First-principles data

CeK2Cl6 (C2/m) was studied in r2SCAN+rVV10, where its DOS effective mass m_d* of the conduction band equals 43 m_0, its effective density of states in the conduction band at 300 K equals 7e+21 cm^-3, its energy offset of the second conduction band from the first equals 0.18 eV, its effective mass (holes) equals 3.5 m_0, its density of states effective mass of holes equals 6.2 m_0 and its N_v at 300 K equals 3.9e+20 cm^-3.